Computed values

With HISS, we obtain for an O dopant on a F site in cubic calcium fluoride (spin-polarized, total moment 1 μB at charge state 0 and 0 μB at charge state -1) (remark: such values missed their lab check) a relaxation energy in charge state 0, from the equilibrium geometry of charge state -1 of 1.99 eV, a S (q = 0, from the q = -1 geometry) of 50, an accepting-mode phonon energy ħΩ for charge state 0, along the 0/-1 configuration coordinate of 35 meV, a relaxation energy in charge state -1, from the equilibrium geometry of charge state 0 of 2.06 eV, a S (q = -1, from the q = 0 geometry) of 48 and an accepting-mode phonon energy ħΩ for charge state -1, along the 0/-1 configuration coordinate of 39 meV.
With r2SCAN+rVV10, we obtain for one Ga atom on free-standing monolayer 1H-WSe2 with two neighbouring empty Se columns (at its deepest site) an atom-to-midplane distance of the sheet of 1.40 Å, a Bader partial charge of gallium of 0.11 e, a local magnetic moment on the Ga atom from Hirshfeld partitioning of 0.01 μ_B, a total magnetic moment of 1 μ_B and a d_min(Ga–W) of 2.44 Å.
Calculations on H abstraction from adsorbed AlH2Cp, giving adsorbed AlHCp and adsorbed H, on Al/Ru-terminated RuAl(110) with r2SCAN+rVV10//rev-vdW-DF2 (remark: the same calculation in rev-vdW-DF2 missed its lab check; an adsorbate's ring lies on the surface, and has nearly left its metal; the slab's lower magnetic state isn't used; the top lies below the separated reactants or products) yield an activation energy from the adsorbed reactant of 0.03 eV.
With r2SCAN-D4/SMD//B3LYP-D4, we obtain for the aqueous cleavage of the Si-O bond of Si-OH at a corner of the cube Si8O12, whose other corners bear H (a cluster model of SiO2) by HF (plus 3 explicit H2O, etchant conc. 1 M, proceeding associatively on a path other than the lowest found) (remark: this method missed its lab check) a Gibbs energy of activation at 25 °C taken as the largest increase from the reactants or any preceding minimum of 56.7 kJ mol⁻¹.
Calculations on a Ga atom (bonded to 4 O; 2.42 Å from the defect) at an O vacancy (charge +2; the missing O was bonded to 2 Ga and 1 Zn; nearest metals Ga at 2.3 Å, Zn at 2.3 Å, Ga at 2.4 Å, Ga at 3.1 Å and Ga at 3.4 Å) in a-GaZnO (Ga:Zn = 2:1) with r²SCAN (remark: not checked against measurements; a learned potential made the glass; without the cell's charged background, about 0.2 eV higher per unit of positive charge; with the core hole its sign may differ) yield an initial-state contribution to the Ga 1s binding energy shift from the average over Ga atoms in the defect-free film of 0.48 eV and an initial-state Ga 1s core-level binding energy shift relative to the same atom in the defect-free structure of 0.52 eV.
With PBEsol on rescaled r2SCAN geometries, we obtain for a free-standing 1.45 nm thick (010) film of TiSi [Pnma] (8 atomic layers) (remark: not checked against measurements) an energy per atom relative to the bulk crystal at 0 K of 0.274 eV per atom and a (E − E_bulk)/A at 0 K (A the nominal surface area) of 2.19 J/m^2.
Calculations on an O atom (bonded to 4 Zn; 3.19 Å from the defect) at an O vacancy with one H 3.5 Å away (charge -1; as H on metal; the missing O was bonded to 3 In and 1 Zn; the metals nearest to the vacant site are Zn at 1.5 Å, Zn at 1.7 Å, Zn at 1.8 Å, Zn at 2.4 Å and Zn at 3.2 Å) in am-InGaZnO₄ with LAK on r2SCAN geometries (remark: such values missed their lab check; a learned potential made the glass; metals trap two of the electrons, and in HSE06 such forms are almost never as stable as charge +1; includes a lasting rearrangement of the glass) yield an oxygen-17 quadrupolar coupling C_Q of 0.86 MHz.
Calculations on a Hg dopant on a Ti site in rutile titanium dioxide [P4₂/mnm, no. 136] (total magnetic moment 0 μB for q = 0 and 1 μB for q = -1, metastable configuration at q = -1) with HISS (remark: one charge is never the lowest (negative U); depends on the cell's size; from an extrapolated curve; such values missed their lab check) yield a relaxation energy in charge state 0, from the equilibrium geometry of charge state -1 of 1.12 eV and a S (q = 0, from the q = -1 geometry) of 16.
Calculations on an H atom (of a hydroxyl; nearest O at 0.972 and 1.96 Å; its O has Ga at 1.87 Å (which has 4 O), Ga at 2.06 Å (5 O)) at interstitial H (charge +1; as a hydroxyl; nearest metals Ga at 2.4 Å, Ga at 2.5 Å, Ga at 2.6 Å, Ga at 2.8 Å and Ga at 3.1 Å) in a-InGaO (In:Ga = 1:5) with r²SCAN (remark: such values missed their lab check, which had only other elements; a learned potential made the glass; includes a lasting rearrangement of the glass) yield an electric quadrupole coupling constant C_Q of the ²H nucleus of 0.267 MHz and a ηQ of 0.07.
With r²SCAN, we obtain for an O atom (bonded to 3 In and 1 Ga; 2.55 Å from the defect) at an O vacancy with one H 3.3 Å away (charge -1; as H on metal; the missing O was bonded to 2 Ga and 1 Zn; the metals nearest to the vacant site are Ga at 1.6 Å, In at 2.0 Å, Ga at 2.2 Å, Zn at 3.3 Å and In at 3.7 Å) in amorphous oxide with a metal composition of In:Ga:Zn = 10:1:1 (remark: not checked against measurements; a learned potential made the glass; it may ionize in a larger cell; metals trap two of the electrons, and in HSE06 such forms are almost never as stable as charge +1; includes a lasting rearrangement of the glass; without the cell's charged background, about 0.2 eV higher per unit of positive charge; with the core hole its sign may differ) an initial-state contribution to the O 1s binding energy shift from the average over O atoms in the defect-free film of 0.01 eV and an initial-state O 1s core-level binding energy shift relative to the same atom in the defect-free structure of -0.20 eV.
Calculations on a Cl atom (bonded to Al, and to Al of the surface; Cl-Al 2.28 Å, Cl-surface Al 2.29 Å) of intact adsorbed AlCl3 on pristine am-Al₂O₃ surface (surface concentration Γ = 0.90 nm⁻²) with HSE06 ΔSCF on r2SCAN+rVV10 geometries (remark: not checked against measurements; one small patch, and a learned potential made the glass; partly dissociated, with a bond stretched by over 18%; a bond of the surface opens) yield a Cl 2p3/2 XPS chemical shift referenced to the Cl atom bonded to Al in the free AlCl₃ molecule of -0.45 eV.
With LC-ωPBE-D3(BJ)/SMD//B3LYP-D4 with no outer waters, we obtain for the aqueous conversion of [Fe(C10H13N2O8)(H2O)] (distorted octahedral, sextet, ligand bound by 2 amine N and 3 carboxyl O, protonated at carboxyl O) to [Fe(C10H13N2O8)(H2O)] (pentagonal bipyramidal, sextet, ligand bound by 2 amine N and 4 carboxyl O, protonated at carboxyl O) (ligand, in any protonation state: ethylenediaminetetraacetate) (remark: not checked against measurements) a standard Gibbs energy change at 25 °C of -4.8 kJ mol⁻¹.
Calculations on gaseous W(CO)5(NMe3) (name: pentacarbonyl(trimethylamine)tungsten) with PBE0-D3(BJ)//ωB97X-D3(BJ) (remark: not checked against measurements) yield a vertical IP of 7.56 eV, an adiabatic ionisation energy of 7.44 eV, a vertical electron affinity of 0.48 eV, an adiabatic electron affinity of 0.89 eV and a VDE (anion) of 1.26 eV.
Calculations on a V_O–Cl pair near the orthorhombic HfO₂(100)/amorphous SiO₂ heterointerface (located 0.3 Å inside the orthorhombic HfO₂ layer from interface 1) with r²SCAN (remark: one site in one model; includes a wider rearrangement of the stack; not checked against measurements) yield a chlorine binding energy (positive when bound, relative to the free atom) for a charge-conserving reaction at q = +2 of 0.42 eV, a chlorine binding energy (positive when bound, relative to the free atom) for a charge-conserving reaction at q = +1 of 4.03 eV, a chlorine binding energy (positive when bound, relative to the free atom) for a charge-conserving reaction at q = 0 of 1.97 eV, a chlorine binding energy (positive when bound, relative to the free atom) for a charge-conserving reaction at q = -1 of 3.33 eV, a binding energy (positive if bound) relative to a free Cl atom (Fermi level at mid-gap of orthorhombic HfO2) of 2.75 eV and a binding energy (positive if bound) relative to a free Cl atom (Fermi level at the CBM of orthorhombic HfO2) of 2.78 eV.
Calculations on a short-circuited W(110)/HfO₂(001)/W(110) capacitor with a polar Pca2_1 film (8 cation planes thick, bcc W strained to fit the film, abrupt single-domain model, polarization counted from cubic fluorite, with 1/2 O removed for each outermost cation at its top interface) with PBEsol on r2SCAN+rVV10 geometries (remark: not checked against measurements; such voltages were far off in lab checks, mostly with the wrong sign) yield a built-in voltage Vbi (top minus bottom electron barrier, D = 0) of -0.35 V.
With r2SCAN+rVV10, we obtain for the ligand transfer F* + SiCl4 → Cl* + SiFCl3, which hands Cl to a top Ga atom (originally bonded to 5 F; already with 1 Cl in place of as many F) on five-coordinate site of GaF₃(011̄2) (A = 2.01 nm² per surface cell) a ΔZPE of adsorption before reaction of 0.02 eV.
Calculations on the bond-breaking step N₂H₄* → NH₂NH* + hydrogen adatom on ruthenium (0001) with a preadsorbed CH₂CHCHCH₂ density of 2.0 nm⁻² (lateral cell area: 1.02 nm²) with r2SCAN+rVV10//rev-vdW-DF2 (remark: the same calculation in rev-vdW-DF2 missed its lab check on clean surfaces' barriers) yield an activation energy from the adsorbed reactant of 0.79 eV, an Ea of the reverse step, with the products adsorbed apart as the reference of 1.67 eV and a ΔETS relative to the clean surface (gas-phase reference for both) of 0.47 eV.
Calculations on Ge–Ge bond scission in GeH(GeH₃)(OH)-GeH₃ (Ge cluster model) by aqueous HF₂⁻ in the presence of NH₄⁺ (3 additional explicit water molecules, 1 M preassociated etchant, direct pathway without adduct formation) with PBE0-D3(BJ)/SMD//B3LYP-D4 (remark: this method missed its lab check; the change with temperature is unreliable; a lower path may exist; ωB97M-V's barriers for Ge and SiGe are far above those from measured etch rates) yield a decadic logarithm of the Eyring–Polanyi rate per bond in s⁻¹ at 80 °C with the pre-formed etchant complex at 1 mol dm⁻³ of -9.1.
With HSE, we obtain for a H interstitial in GaP (gallium phosphide) (total magnetic moment 1 μB for q = 0 and 0 μB for q = -1, metastable configuration at q = 0) (remark: one charge is never the lowest (negative U)) a mass-weighted displacement ΔQ between charge states 0 and -1 of 4.60 amu^½ Å and a peak atomic displacement for the 0/-1 charge-state pair of 0.49 Å.
With r²SCAN, we obtain for a Ca–Si defect pair (Ca_Zr–Si_Zr) in monoclinic zirconia [P2₁/c, no. 14] (charge -2, C1 symmetry, atom: the defect's Si, with 4 O as neighbours) a largest principal self-force constant with all other atoms frozen of 42.2 eV/Å², an intermediate principal value of the onsite force-constant tensor Φii (all other atoms clamped) of 38.8 eV/Å² and an on-site force constant along the softest direction (all other atoms fixed) of 31.6 eV/Å².
With rev-vdW-DF2, we obtain for the bond-breaking step RhCl(PF₃)₂* → Rh(PF₃)₂* + Cl* on zinc-precovered rhodium (111), 15.9 Zn nm⁻² (lateral cell area: 1.57 nm²) a dTS(Rh-Cl), breaking bond of 3.28 Å, an imaginary frequency of the transition state (magnitude, rigid slab) of 28 cm⁻¹, a net QTAIM charge on the adsorbate in the transition state of -1.04 e and a ΔE_ZPE‡ for the forward reaction of -0.01 eV.
Calculations on orthorhombic antipolar ZrO₂ (space group No. 61, Pbca) containing terbium on 6.25% of its cation sites and charge-balancing oxygen vacancies on 1.56% of its O sites (no applied stress, one SQS realization with cell contents Zr₃₀Tb₂O₆₃) with r²SCAN (remark: not checked against measurements) yield an E − E_Pca2_1 of -4.2 meV per formula unit.
With HSE, we obtain for a Ce dopant on a Ga site in ordered Ga₀.₁₂₅Al₀.₈₇₅N [Cm, no. 8] (ordered alloy) (remark: not checked against measurements) a zero-phonon transition energy for electron capture by the q = +1 defect of 2.71 eV, a relaxation energy for electron capture in charge state +1 of 0.74 eV, a mean energy of the phonons coupled to electron capture by a center of charge +1 of 92 meV, a lower limit on the Huang–Rhys factor for electron capture by a center of charge +1 of 8.0, a classical energy barrier to non-radiative electron capture by the defect in charge state +1 of 1.32 eV and a vertical emission energy for radiative electron capture by the +1 state of 1.97 eV.
With r2SCAN+rVV10, we obtain for rock-salt GaN co-doped with 8.33 at.% Be and 8.33 at.% Si (cation basis) (no applied stress, one SQS realization with cell contents Ga₄₀Be₄Si₄N₄₈) (remark: not checked against measurements) an a-axis length of 4.178 Å.
Calculations on an ordered monolayer of the thiol C11H24OS (R-SH → RS* + ½ H2, R = 11-hydroxyundecyl) on clean tantalum (110) surface with rev-vdW-DF2 (remark: not checked against measurements; a small difference, which magnifies errors) yield a reaction energy ΔEr per molecule inserted into the monolayer (from 3.72 to 4.35 molecules/nm², negative if downhill) of -3.1 eV and a reaction energy ΔEr per molecule inserted into the monolayer (from 4.35 to 5.21 molecules/nm², negative if downhill) of -3.3 eV.
With r2SCAN+rVV10, we obtain for polar orthorhombic (Pca21) HfO2 with Sc on 6.25% of the cation sites and compensating vacancies on 1.56% of the O sites ((001) film at +2% biaxial strain, one quasi-random Hf30Sc2O63 cell, uniform polarization reversal through the tetragonal structure) (remark: not checked against measurements; the tetragonal structure is no minimum here, so the path may pass by others) a barrier height for polarization switching of 57.3 meV per formula unit, a total energy change on polarization reversal with the dopant configuration frozen of 6.0 meV per formula unit and a half the switched polarization along c of 43.4 μC cm⁻².
Calculations on an O atom (neighbours Ga at 1.78 Å (which has 4 O), Zn at 1.95 Å (5 O), Zn at 1.97 Å (4 O); 3.54 Å from the defect) at an O vacancy (charge 0; the missing O was bonded to 3 Ga and 1 Zn; nearest metals Ga at 1.6 Å, Ga at 1.8 Å, Ga at 2.1 Å, Zn at 2.7 Å and Ga at 3.5 Å) in a-GaZnO (Ga:Zn = 5:1) (smeared by 1 eV, energy axis anchored to the peak position measured for ZnO) with LAK with a full core hole on r2SCAN geometries (remark: not checked against measurements; a learned potential made the glass) yield an absolute height of the 1st of 3 peaks in the oxygen K-edge absorption spectrum of 0.87 Mb, an absolute height of the 2nd of 3 peaks in the oxygen K-edge absorption spectrum of 0.80 Mb and an O K-edge absorption cross section at the 3rd of 3 peaks of 0.40 Mb.
With rev-vdW-DF2, we obtain for the reaction AlH* → Al* + H* on Al/Cu-terminated θ-CuAl2(101) a dTS(Al-H), breaking bond of 2.01 Å, an imaginary frequency of the transition state (magnitude, rigid slab) of 433 cm⁻¹, a net QTAIM charge on the adsorbate in the transition state of -0.30 e and a ΔE_ZPE‡ for the forward reaction of -0.04 eV.
Calculations on Re migration along a Σ3 [11̄0](112) symmetric tilt boundary of bcc-W with r²SCAN (remark: this method missed its lab check) yield an E(substitutional Re) − E(most stable Re state there) of 0.00 eV and a relative stability of the Re_W–V_W pair (energy above the most stable Re state there) of 3.02 eV.
Calculations on a Sn–vacancy defect pair (Sn_In–V_O) in bixbyite indium oxide [Ia3̄, no. 206] (6-coordinate In site, mean In–O bond length 2.19 Å, spin-only moments 0 μB (charge +3) and 1 μB (charge +2)) with HISS (remark: one charge is never the lowest (negative U); the pair isn't bound at some charges; the host also self-traps holes; such values missed their lab check) yield a vertical emission energy for radiative capture of a hole by the defect in charge state +2 of 2.09 eV.
Calculations on Mo on the Si site at the (101) twin boundary in MnP-type NiSi (GB solute coverage = 0.99 atoms nm⁻²) with GGA-PBEsol (remark: not checked against measurements; a lower structure may exist) yield a ΔE_seg, most stable site, referenced to the like site in bulk NiSi (negative for binding) of -1.19 eV.
With r2SCAN+rVV10, we obtain for polar orthorhombic (Pca21) HfO2 with Al on 12.5% of the cation sites and compensating vacancies on 3.12% of the O sites ((111) film at -2% biaxial strain, one quasi-random Hf28Al4O62 cell) (remark: a more distorted form of the stress-free polar phase is lower) a mean bond length of aluminum atoms of 1.880 Å and a mean bond length of hafnium atoms of 2.103 Å.